Q: What does PBEsol give for Co$_3$Fe$_2$Ni(110) (Pmm2) (6.0 Å thick film)?
A: The work function Φ is 5.1 eV.

Q: What does PBEsol give for the (001) surface of FeB (Cmcm) (5.9 Å film)?
A: The work function Φ is 5.1 eV.
Experiment gives FeB (Pnma) a work function of 3.6 eV.

Task: estimate the PBE result for the (110) surface of δ′-Ti2N (I41/amd) (7.3 Å film).
Answer: work function Φ 3.2 eV

Task: estimate the rVV10 result for a film, in (0001) orientation, of Ni$_2$In$_3$ (roughly 11 angstroms thick).
Answer: work function Φ 4.3 eV

Task: estimate the r2SCAN+SOC result for W$_3$GeSi$_5$(100) (Fmm2) (4.6 Å thick film).
Answer: work function Φ 4.6 eV

Task: estimate the r2SCAN result for an isolated sheet of SnNbVS$_6$ (Cm) (1L) (remark: doubtful).
Answer: work function Φ 6.1 eV

Task: estimate the LDA result for YGaAl$_2$N$_4$(010) (C2/m) (4.6 Å thick film).
Answer: work function Φ 4.5 eV

Q: What does LDA give for a (111) film of La3Mg (about 9 Å thick, with Pt for the outermost La)?
A: The work function Φ is 4.3 eV.

Task: estimate the PBEsol result for the (11-20) surface of TaMoCN (P3m1) (5.8 Å film).
Answer: work function Φ 3.9 eV

Task: estimate the PBEsol result for Ti$_2$AgZn(110) (P4/mmm) (6.0 Å thick film).
Answer: work function Φ 4.2 eV

Task: estimate the r2SCAN result for an isolated sheet of CuZnAsBr (R3m) (N = 2 layers) (remark: doubtful).
Answer: work function Φ 5.2 eV

Q: What does PBE give for NiCuAl(100) (Imm2) (9.7 Å thick film)?
A: The work function Φ is 4.3 eV.

Task: estimate the PBE result for the (11-20) surface of TaWMo (P3m1) (11.3 Å film).
Answer: work function Φ 4.6 eV

Task: estimate the PBE result for an isolated sheet of Sn$_2$GeTe$_2$Se$_4$.
Answer: work function Φ 5.3 eV

Q: What does LDA give for an isolated sheet of CuSnO$_2$ (P4mm) (1L) (remark: doubtful)?
A: The work function Φ is 5.4 eV.

Q: What does HSEsol give for WSn$_2$(0001) (P6$_2$22) (12.5 Å thick film) (remark: doubtful: the k-mesh, or the interpolation on it, may be too coarse)?
A: The work function Φ is 4.3 eV.